Calculated properties

| crystal | system | theory | remark | result |
|---|---|---|---|---|
| the reaction BHCl* → BH* + Cl* on Ru(0001) | - | rev-vdW-DF2 | this method missed its lab check | intrinsic activation energy of the surface step, from the adsorbed reactant 0.38 eV |
| the reaction CH2* → CH* + H* on Rh(211) | - | r2SCAN+rVV10//rev-vdW-DF2 | the same calculation in rev-vdW-DF2 missed its lab check; the slab's lower magnetic state isn't used | intrinsic activation energy of the surface step, from the adsorbed reactant 0.18 eV |
| the reaction Mo((CH3)3CN)2(N(CH3)2)* → Mo((CH3)3CN)(N(CH3)2)* + (CH3)3CN* on Si-terminated hexagonal MoSi2(10-11) | - | rev-vdW-DF2 | this method missed its lab check | intrinsic activation energy of the surface step, from the adsorbed reactant 0.70 eV |
| the reaction CHC(O)CHC(C)O* → CC(O)CHC(C)O* + H* on Mo(111) | - | rev-vdW-DF2 | this method missed its lab check | intrinsic activation energy of the surface step, from the adsorbed reactant 0.91 eV |
| the reaction MoO(NH3)Cl4* → MoO(NH3)Cl3* + Cl* on Mo/N-terminated β-Mo2N(001) | - | r2SCAN+rVV10//rev-vdW-DF2 | the same calculation in rev-vdW-DF2 missed its lab check | intrinsic activation energy of the surface step, from the adsorbed reactant 0.37 eV |
| BNB* dissociation to BN* + B* at the (111) surface of iridium | - | RPBE//rev-vdW-DF2 | - | intrinsic activation energy of the surface step, from the adsorbed reactant 1.65 eV |
| the reaction Co(CH3C(O)CHC(CH2)O)* → Co* + CH3C(O)CHC(CH2)O* on Al/Co-terminated CoAl(110) | - | rev-vdW-DF2 | this method missed its lab check; the saddle has no imaginary mode on a rigid slab; the program warned about an electronic state | intrinsic activation energy of the surface step, from the adsorbed reactant 0.49 eV |
| surface decomposition of SiIN(CH3)2* to SiN(CH3)2* + I* on the Si termination of TiSi2(111) in the C54 phase | - | optB88-vdW//rev-vdW-DF2 | the same calculation in rev-vdW-DF2 missed its lab check | intrinsic activation energy of the surface step, from the adsorbed reactant 0.39 eV |
| cleavage of a bond to I in SiI2OCH(CH2N(CH3)2)(CH3)* forming SiIOCH(CH2N(CH3)2)(CH3)* and I* on NiSi(111) terminated by a mixed Ni/Si layer | - | optB88-vdW//rev-vdW-DF2 | the same calculation in rev-vdW-DF2 missed its lab check | intrinsic activation energy of the surface step, from the adsorbed reactant 0.10 eV |
| dissociation of CH2N* into HCN* and H* on N-terminated ε-TaN(10-11) | - | r2SCAN+rVV10//rev-vdW-DF2 | the same calculation in rev-vdW-DF2 missed its lab check | intrinsic activation energy of the surface step, from the adsorbed reactant 0.68 eV |
| the reaction Ni(iPr-amd)2* → Ni(CH3CH(CH2)NC(CH3)NCH(CH3)CH3)(iPr-amd)* + H* on Al/Ni-terminated NiAl(110) precovered with 7.3 CH3 per nm² | 1.64 nm² cell, iPr-amd: N,N'-diisopropylacetamidinate | r2SCAN+rVV10//rev-vdW-DF2 | the same calculation in rev-vdW-DF2 missed its lab check on clean surfaces' barriers | intrinsic activation energy of the surface step, from the adsorbed reactant 1.81 eV; transition-state energy relative to the gas-phase reactant 0.58 eV |
| AlH(CH3)2* dissociation to AlH(CH3)* and CH3* on the Al-terminated θ-CuAl2(001) surface at an acac precoverage of 2.2 nm⁻² | 1.83 nm² cell, acac: acetylacetonate | optB88-vdW//rev-vdW-DF2 | the same calculation in rev-vdW-DF2 missed its lab check on clean surfaces' barriers; the surface itself rearranges; the layer rearranges into a lower form than its reference; the layer has a lower arrangement that the search missed; counts from the reactant's rearranged layer | intrinsic activation energy of the surface step, from the adsorbed reactant 0.02 eV |
| SiH3Cl* dissociation to SiH2Cl* + H* at the (110) surface of tungsten | - | optB88-vdW//rev-vdW-DF2 | the same calculation in rev-vdW-DF2 missed its lab check; it probably has a faster way to split | intrinsic activation energy of the surface step, from the adsorbed reactant 0.02 eV; transition-state energy relative to the gas-phase reactant -2.49 eV |
| CH3CH2CHC* → CH3CHCHC* + H* on Co/Si-terminated CoSi(100) | - | rev-vdW-DF2 | this method missed its lab check | intrinsic activation energy of the surface step, from the adsorbed reactant 0.52 eV |
| reaction cyclo[C(CH3)CH2CH2CHCH]* → MeCpH* + H* on Al/Sc-terminated Al3Sc(111) | MeCpH: 1-methylcyclopentadiene | RPBE//rev-vdW-DF2 | - | intrinsic activation energy of the surface step, from the adsorbed reactant 0.79 eV |
| splitting of chemisorbed OSiO into adsorbed SiO and an oxygen adatom on Si-terminated NbSi2(10-12) | - | rev-vdW-DF2 | this method missed its lab check; the surface itself rearranges; the barrier may be too low, as DFT didn't follow the whole path | intrinsic activation energy of the surface step, from the adsorbed reactant 0.55 eV |
| the reaction TaHF4* → TaF4* + H* on Al-terminated Al3Ta(110) | - | rev-vdW-DF2 | this method missed its lab check | intrinsic activation energy of the surface step, from the adsorbed reactant 0.30 eV |
| breakdown of Hf(HBr)(NH)Br2 already adsorbed on Hf/N-terminated HfN(100) into Hf(NH)Br2* and HBr* | - | r2SCAN+rVV10//rev-vdW-DF2 | the same calculation in rev-vdW-DF2 missed its lab check; freeing the products takes more than this barrier; a reactant or product has no intact minimum; further bonds break past the saddle | intrinsic activation energy of the surface step, from the adsorbed reactant 0.14 eV |
| AlHI* dissociation to AlI* + H* at the (111) surface of copper | - | optB88-vdW//rev-vdW-DF2 | the same calculation in rev-vdW-DF2 missed its lab check; an adsorbate has partly split | intrinsic activation energy of the surface step, from the adsorbed reactant 0.27 eV |